First-principles data

1. orthorhombic PbSnO₃ (Amm2), biaxial ε_∥ = +2.25%, (010) plane: GGA-PBE first-shell Pb bond distance (max.) 2.671 Å, strain component in the direction normal to (010) -1.459 %
2. orthorhombic Pb₂ZrTiO₆ (Amm2), biaxial ε_∥ = +4.5%, (001) plane: GGA-PBEsol first-shell Pb bond distance (max.) 2.732 Å, strain component in the direction normal to (001) -3.580 %